Computed values

According to r²SCAN, Ta6Nb3Te2S3 (space group P21/m) has an electrons per atom (filled shells, Ta 5d) of 4.0, a band centre from the Fermi level (filled shells, Ta 5d) of -2.40 eV, an electrons per atom (filled shells, Nb 4d) of 4.4, a band centre from the Fermi level (filled shells, Nb 4d) of -3.01 eV, an electrons per atom (filled shells, Te 5s) of 1.8 and a band centre from the Fermi level (filled shells, Te 5s) of -12.22 eV.